Simulation summary

We ran r2SCAN meta-GGA on D022 Ni3V and found that its mean E_vac for a set of vacancies is 1.78 eV.